Calculated properties

rhombohedral Bi2Te3, substitutional Mg impurity at the Bi site (Mg_Bi), under the most favourable growth conditions for the dopant, Δμ_Mg = -1.96 eV and Δμ_Bi = -0.54 eV relative to the elemental phases
functional: r2SCAN+rVV10 with HSE06 band edges + a hydrogenic model with r2SCAN's band mass
remark: not checked against measurements
ΔEf(q = 0) with the Fermi energy at the VBM: 0.66 eV

bixbyite Sc2O3, substitutional C impurity at the O site (C_O), under the most favourable growth conditions for the dopant, Δμ_C = 0 eV and Δμ_O = -5.36 eV relative to the elemental phases
functional: r2SCAN with HSE06 band edges
remark: an unsure finite-size correction; not checked against measurements
ΔEf(q = +6) with the Fermi energy at the VBM: -9.81 eV

rock-salt PbSe in Fm-3m, interstitial Cl, with the pure elements as reservoirs
functional: HSE06
remark: a lower state may be missing; the guest may have taken a host atom's site; not checked against measurements
ΔEf(q = +1) with the Fermi energy at the VBM: 0.77 eV

ordered In0.5Al0.5P in P-4m2, substitutional W impurity at the Al site (W_Al), under the most favourable growth conditions for the dopant, Δμ_W = -0.09 eV and Δμ_Al = -0.74 eV relative to the elemental phases
functional: r2SCAN with HSE06 band edges
remark: the defect may not keep this charge in a larger cell; not checked against measurements
ΔEf(q = +3) with the Fermi energy at the VBM: 1.71 eV

MgZn7Se8 in F-43m, Ag on Mg's site, an ordered alloy, in the growth that favours it most, with chemical potentials relative to the elements of -0.18 eV for Ag and -2.9 eV for Mg
functional: r2SCAN with HSE06 band edges
remark: not checked against measurements
ΔEf(q = -1) with the Fermi energy at the VBM: 1.61 eV
formation energy (EF = Eg/2): 0.36 eV

ordered Mg0.5Zn0.5Se in P-4m2, substitutional P impurity at the Se site (P_Se), ordered alloy, at the chemical-potential limit that minimizes the defect formation energy, μ_P = -0.38 eV and μ_Se = -1.48 eV referenced to the elements
functional: r2SCAN+rVV10 with HSE06 band edges
remark: the defect may not keep this charge in a larger cell; an unsure finite-size correction; not checked against measurements
ΔEf(q = +3) with the Fermi energy at the VBM: 1.25 eV

rhombohedral Sb2Te3 in R-3m, Ta interstitial (Ta_i), chemical potentials referenced to the elemental phases
functional: HSE06
remark: an unsure finite-size correction; a lower state may be missing; a hybrid suits this metal reservoir poorly; not checked against measurements
ΔEf(q = +3) with the Fermi energy at the VBM: 0.95 eV

orthorhombic Sb2Se3 in Pnma, substitutional Li impurity at the Sb site (Li_Sb), Wyckoff 4c, CN = 6 (Se), d_avg = 2.95 Å, growth conditions minimizing the formation energy, with μ_Li − μ_Li(element) = -2.17 eV and μ_Sb − μ_Sb(element) = -0.71 eV
functional: r2SCAN+rVV10 with HSE06 band edges
remark: not checked against measurements
ΔEf(q = 0) with the Fermi energy at the VBM: 0.81 eV
ΔEf(q = -1) with the Fermi energy at the VBM: 1.52 eV
ΔEf(q = -2) with the Fermi energy at the VBM: 1.56 eV
formation energy (EF = Eg/2): 0.14 eV

Si2CN4 in Aea2, Ga on C's site, with chemical potentials relative to the elements of -1.3 eV for Ga and 0 eV for C
functional: r2SCAN with HSE06 band edges
remark: the host itself is unstable; the chemical potentials are unsure; not converged with the cell's size; not checked against measurements
ΔEf(q = -1) with the Fermi energy at the VBM: 6.78 eV
ΔEf(q = -2) with the Fermi energy at the VBM: 11.73 eV
formation energy (EF = Eg/2): 3.89 eV

HfZrO4 in Cmmm, interstitial Ar, in the growth that favours it most, with chemical potentials relative to the elements of 0 eV for Ar
functional: r2SCAN with HSE06 band edges
remark: a lower state may be missing; not checked against measurements
ΔEf(q = +1) with the Fermi energy at the VBM: 5.04 eV
ΔEf(q = 0) with the Fermi energy at the VBM: 6.18 eV
formation energy (EF = Eg/2): 6.18 eV

ordered Mg0.25Zn0.75Se in P-43m, substitutional Ti impurity at the Zn site (Ti_Zn), ordered alloy, at the chemical-potential limit that minimizes the defect formation energy, μ_Ti = -0.95 eV and μ_Zn = -0.01 eV referenced to the elements
functional: r2SCAN with HSE06 band edges
remark: not checked against measurements
ΔEf(q = +2) with the Fermi energy at the VBM: -1.41 eV
ΔEf(q = +1) with the Fermi energy at the VBM: -0.66 eV
ΔEf(q = 0) with the Fermi energy at the VBM: 1.04 eV
formation energy (EF = Eg/2): 0.66 eV

ordered Ga0.5Al0.5Sb in P-4m2, substitutional Se impurity at the Sb site (Se_Sb), ordered alloy, at the chemical-potential limit that minimizes the defect formation energy, μ_Se = -1.61 eV and μ_Sb = -0.41 eV referenced to the elements
functional: r2SCAN+rVV10 with HSE06 band edges
remark: not checked against measurements
ΔEf(q = +1) with the Fermi energy at the VBM: 0.19 eV
ΔEf(q = -1) with the Fermi energy at the VBM: 2.69 eV
formation energy (EF = Eg/2): 0.73 eV

ordered In0.25Al0.75As in P-43m, substitutional Ge impurity at the In site (Ge_In), ordered alloy, at the chemical-potential limit that minimizes the defect formation energy, μ_Ge = 0 eV and μ_In = -0.66 eV referenced to the elements
functional: r2SCAN with HSE06 band edges
remark: not checked against measurements
ΔEf(q = +1) with the Fermi energy at the VBM: -0.78 eV
ΔEf(q = -1) with the Fermi energy at the VBM: 3.12 eV
formation energy (EF = Eg/2): 0.29 eV

ordered ZnSe0.25S0.75 in P-43m, Pd interstitial (Pd_i), ordered phase of the alloy, optimal growth conditions for incorporation, Pd chemical potential -0.17 eV relative to its elemental reference
functional: r2SCAN with HSE06 band edges
remark: a lower state may be missing; the defect may not keep this charge in a larger cell; an unsure finite-size correction; not checked against measurements
ΔEf(q = +3) with the Fermi energy at the VBM: 1.27 eV

galena (PbS), substitutional Ag impurity at the Pb site (Ag_Pb), under the most favourable growth conditions for the dopant, Δμ_Ag = -0.12 eV and Δμ_Pb = -1.26 eV relative to the elemental phases
functional: r2SCAN+rVV10 with HSE06 band edges + a hydrogenic model with r2SCAN's band mass
remark: not checked against measurements
ΔEf(q = 0) with the Fermi energy at the VBM: 0.41 eV

zinc-blende CdTe, Si interstitial (Si_i), best-case growth conditions for incorporation, μ_Si = 0 eV with the elemental standard state as zero
functional: r2SCAN+rVV10 with HSE06 band edges
remark: a lower state may be missing; the guest may have taken a host atom's site; an unsure finite-size correction; not checked against measurements
ΔEf(q = +4) with the Fermi energy at the VBM: 1.16 eV